DFT results

Compound  Symmetry  Case  Theory  Remark  E$_{vac}$ − E$_{VBM}$ [eV]  measured
PtZrS$_{2}$Se$_{2}$  Pm  freestanding sheet, 2 layers thick  optB88-vdW  doubtful  5.2  -
Al2GaP2As  P3m1  (11-20) surface, 3.9 Å film  DFT (LDA)  -  5.8  -
SnGeSeS  -  sheet  PBE0@PBE  -  5.3  -
(11$\bar{2}$0)-oriented AlGa$_{3}$As$_{4}$ surface  P3m1  film 10.1 angstroms in thickness  DFT (PBE)  -  5.2  -
(110)-oriented zinc blende CuI surface  -  film 6.3 angstroms in thickness  DFT (PBEsol)  -  4.9  CuI (F-43m): ionisation energy = 6 eV (photoemission threshold)
(11$\bar{2}$0)-oriented Zn$_{3}$Cd$_{2}$S$_{3}$Se$_{2}$ surface  R3m  film 7.9 angstroms in thickness  DFT (LDA)  -  6.1  -
(10$\bar{1}$0)-oriented wurtzite GaSb surface  P6$_{3}$mc  film 15.2 angstroms in thickness  r²SCAN+rVV10  -  4.6  GaSb (F-43m): ionisation energy = 4.91 eV
(010)-oriented orthorhombic PbCl$_{2}$ surface  -  film 4.5 angstroms in thickness  HSE06@PBE  -  7.8  -
In$_{2}$SeS  P$\bar{3}$m1  freestanding sheet, 3 layers thick  PBEsol+D3  doubtful  5.7  -
Ga$_{2}$TeSe  -  freestanding sheet  DFT (PBE)  doubtful  5.6  -
(100)-oriented anatase-type SnO$_{2}$ surface  -  film 8.0 angstroms in thickness  HSE06@PBE  -  8.2  SnO2 (P42/mnm): ionisation energy = 7.9 eV (valence band maximum relative to vacuum)
GaAlN2  P4/mmm  (110) surface, 10.4 Å film  DFT (PBEsol)  -  4.4  -
Ga5PAs4  R3m  (11-20) surface, 4.0 Å film  DFT (PBEsol)  -  5.3  -
InGa3Se4  Cm  sheet, 1 layer  RPBE+D3  doubtful  5.8  -
(010)-oriented Sb$_{4}$S$_{3}$Te$_{3}$ surface  C2/m  film 6.1 angstroms in thickness  PW91  -  4.5  -
rock-salt RbBr  Fm-3m  (001) surface, 6.8 Å film  SCAN  -  6.1  -